First-principles data

LDA gives vacancy-compensated antipolar Pbca-Hf0.5Zr0.5O2 (6.25 cation% Y, 6.25 cation% Ga, 3.12% of O sites vacant) (zero stress, one Hf14Zr14Y2Ga2O62 special quasirandom structure (SQS)) (remark: not checked against measurements) a shortest edge length of the pseudo-cubic unit cell of 4.984 Å, an intermediate axis length of the pseudocubic unit cell of 5.043 Å and a pseudocubic long-axis length of 5.185 Å.
B2GP-PLYP-D3(BJ)//ωB97X-D3(BJ) predicts that gas-phase SiFClI2 fragmenting into SiFClI and atomic iodine (remark: not checked against measurements) has a BDE(0 K) of 3.07 eV.
r2SCAN+rVV10 predicts that atomic O adsorbed on chlorinated α-Al2O3(0001), with 5.1 terminal Cl and 5.1 bridging OH per nm² (θ = 0.73 nm⁻²) (remark: not checked against measurements; at best metastable, as a reacted form is lower in r2SCAN+rVV10; a bond of the surface opens) has an adsorption energy E_ads (negative = exothermic) of -1.71 eV and an energy of adsorption from half an isolated O2 molecule of 1.12 eV.
r2SCAN predicts that InAs (space group F-43m) (under [110] uniaxial tensile stress) has a true axial stress σ_t under 1% tensile strain of 0.76 GPa, a true axial stress σ_t under 2.5% tensile strain of 1.83 GPa, a true axial stress σ_t under 5% tensile strain of 3.47 GPa, a true axial stress σ_t under 7.5% tensile strain of 4.90 GPa, a true axial stress σ_t under 10% tensile strain of 6.13 GPa and a true axial stress σ_t under 12.5% tensile strain of 7.15 GPa.
HSE06 gives V_O near the interfaces of a HfO2/SiO2 bilayer on Si(001) (bottom Si(001)/a-SiO2 interface #4, 2.6 Å into the a-SiO2, site bonded to 2 Si) (remark: one site in one model) a M_tot (spin) for charge state +2 of 0.00 μB and a d_min(Si–Si) across the vacancy, q = +2 of 5.32 Å.
HISS predicts that a-InGaZnO4:H_i (remark: a learned potential made the glass; not checked against measurements) has a SD over samples of ε(+1/-1) (most stable site for each charge, hydride only at q = -1) of 0.10 eV.
HISS gives interstitial F in amorphous In-Ga-Zn oxide (In:Ga:Zn = 5:1:6) (at a site where it rests at charge -1 as a fluoride ion, with F bonded to Zn at 1.95 Å, Zn at 2.10 Å, Zn at 2.32 Å, Fermi level at the conduction band minimum, against ½F2) (remark: a learned potential made the glass; not checked against measurements; one site in one model) an energy required to form the defect in charge state -1 of -3.56 eV.
r2SCAN gives a Ga atom (neighbours O at 1.80, 1.83 and 1.85 Å; H at 1.69 Å; nearest metal Ga at 3.11 Å; 1.69 Å from the defect) at an O vacancy holding one H (charge +1; as H on metal; the missing O was bonded to 2 In and 2 Ga; nearest metals Ga at 2.0 Å, In at 2.1 Å, Ga at 2.3 Å, In at 2.7 Å and Ga at 3.3 Å) in amorphous indium-gallium oxide (3:1 In:Ga) (remark: not checked against measurements; a learned potential made the glass; without the cell's charged background, about 0.2 eV higher per unit of positive charge; with the core hole its sign may differ) a ΔE_B(Ga 1s, initial state) with respect to the pristine-film Ga average of 0.03 eV and an initial-state contribution to the Ga 1s binding energy shift, referenced to the same atom with no defect present of 0.30 eV.
r2SCAN-D4/SMD//B3LYP-D4 gives the hydrolysis of the Si-Si bond in Si(SiH3)2(OH)-SiH3 (a cluster model of silicon) in aqueous solution (no further explicit waters, etchant at 1 mol/L, direct path with no adduct) (remark: this method missed its lab check) a Gibbs energy of the transition state relative to the separated reactants (Si-O forms, Si-Si breaks and H transfer, 25 °C) of 149.1 kJ/mol and a ΔG(separated reactants → product complex) at 25 °C of -63.0 kJ mol⁻¹.
r2SCAN ΔSCF on r2SCAN+rVV10 geometries gives a Cl atom (bonded to Si) of intact adsorbed SiHCl3 on clean RuAl(110) (θ = 1.00 nm⁻²) (remark: its lab check passed, but had no case like this; at best metastable, as a reacted form is lower; the hole is probably overscreened in this small cell; a charge-transfer final state, so the main line may lie higher) a Cl 2p3/2 binding energy (referenced to the Fermi level, calibrated to one measured line) of 200.81 eV.
PBEsol on rescaled r2SCAN geometries predicts that a self-supporting film (orientation (001), thickness 0.7 nm) of Ni2Si (space group Pnma) (12 atomic planes, both surfaces ending in Ni 0.64 Å above the adjacent Si plane as cut) (remark: not checked against measurements) has an excess energy with respect to bulk at 0 K of 0.441 eV/atom and an effective surface energy γ_eff at 0 K (excess energy per nominal area) of 2.33 J/m².
transition-state theory with Eckart tunneling on PBE0-D3(BJ)//ωB97X-D3(BJ) predicts that the vapor-phase conversion of Co(CO)3 into CoHCl(CO)3 via HCl oxidative addition (remark: the same calculation in ωB97M-V missed its lab check on rates; overstated, as the saddle lies below the reactants; may be far slower at low pressure) has a log10 of the high-pressure-limit rate constant (cm³ molecule⁻¹ s⁻¹) at 100 °C of -10.9, a log10 of the high-pressure-limit rate constant (cm³ molecule⁻¹ s⁻¹) at 200 °C of -11.1, a log10 of the high-pressure-limit rate constant (cm³ molecule⁻¹ s⁻¹) at 300 °C of -11.2 and a log10 of the high-pressure-limit rate constant (cm³ molecule⁻¹ s⁻¹) at 400 °C of -11.2.
r2SCAN+rVV10 predicts that the reaction SiH2Cl* → SiH2* + Cl* (decomposition of an adsorbed fragment; the group's Cl moves to a surface Si atom that is three or more bonds from its site, and its Si atom bonds to a surface Si atom that is two bonds from its site) at the two atoms of one dimer (Si-SiH2Cl and Si-Cl) on otherwise bare Si(001)-(2×1) strained +3.0% in plane (periodic surface cell, 2.51 nm²) (remark: a bare dimer is flat rather than buckled in some state; on this stretched face a flat dimer may be lower; the path was followed in a higher electronic state) has a ΔZPE of reaction of 0.00 eV.
LAK on r2SCAN geometries gives an O atom (bonded to 1 In and 2 Ga; to 1 In, 1 Ga and 1 Zn without the defect; 2.66 Å from the defect) at an O vacancy holding two H (charge 0; as two H on metals; the missing O was bonded to 2 In and 2 Zn; nearest metals Zn at 1.9 Å, In at 2.2 Å, Zn at 2.5 Å, In at 2.5 Å and Zn at 3.0 Å) in amorphous InGaZnO_x (In/Ga/Zn molar ratio 3/1/1) (remark: such values missed their lab check; a learned potential made the glass) a ¹⁷O quadrupole coupling C_Q (eQV_zz/h) of 5.24 MHz.
ωB97M-V//ωB97X-D3(BJ) gives gaseous ZrF2(NMe2)2 (name: bis(dimethylamido)difluorozirconium) (remark: not checked against measurements; the ion is at best metastable) a vertical photodetachment energy of the anion of 1.19 eV.
RPBE//rev-vdW-DF2 gives the reaction Ru(cyclo[C(CH(CH2)(CH3))CHCHC(CH3)CHCH])(chd)* → Ru(chd)* + cyclo[C(CH(CH2)(CH3))CHCHC(CH3)CHCH]* on Ru(10-15) (chd: 1,3-cyclohexadiene) (remark: the barrier may be too low, as DFT didn't follow the whole path) a forward activation barrier from the adsorbed reactant of 0.09 eV.